Simulation summary

compound & symmetry & system & method & remark & calculated band gap [eV] \\
\hline
Na2LaInSe4 & P2/m & - & PBEsol & - & 0.50 \\
Y2ScInP4 & I-4m2 & - & HSE06 & - & 0.00 \\
In3S4 & Cmmm & uniaxially strained by -3% along [010] & PBEsol & - & 0.00 \\
HfSnPtSe6 & R3 & - & HSE12 & - & 1.78 \\
FePt3 & I4/mmm & (001) plane strained biaxially by +0.75% & PBEsol & - & 0.00 \\
Ta6PdGa & Pm-3 & - & PBEsol & - & 0.00 \\
C6H3Br3 & C2/c & - & M06-2X & - & 6.75 \\
Sc4ZrAg & P4/mmm & (001) plane strained biaxially by +2.4% & LDA & - & 0.00 \\
HfV4C4P & I4/mmm & - & r²SCAN & - & 0.00 \\
Ba2SrRu3O9 & R-3m & - & PBEsol & - & 0.00 \\
C7H8S & P21 & - & SCC-DFTB+LJ (tight binding) & - & 4.45 \\
NbSi3C4 & R3m & - & vdW-DF3-opt2 & - & 0.00 \\
Ca8Co & Fm-3m & uniaxially strained by +1.5% along [110], zero transverse strain & HSE06 & - & 0.00 \\
CSe2 & Pnma & - & HSE06+D3 & - & 3.24 \\
C6H6F8O6 & C2/c & at 2 GPa & rVV10 & - & 4.60 \\
Cu2CdSnSe3Te & Amm2 & - & HSE06 & - & 0.37 \\
TiTe & P-6m2 & - & optB88-vdW & - & 0.00 \\
MnAl2TiO6 & R3 & - & HSE06 & not the ground state & 3.38 \\
Hf3RuRh2 & P4/mmm & - & HSE06 & - & 0.00 \\
Ag2CuPO4 & P1 & - & LAK & - & 0.71 \\
CaFeSb2O6 & R3 & same cell size and shape as CaFeBi2O6 & CAM-B3LYP & - & 5.37 \\
Mo2Al3 & I4/mmm & - & LDA & - & 0.00 \\
LuF3 & Pmmn & same cell size and shape as LaF3 & PBE0-1/3 & - & 9.64 \\
Zr2MnIr2NiAl2 & P-4m2 & - & r²SCAN & - & 0.00 \\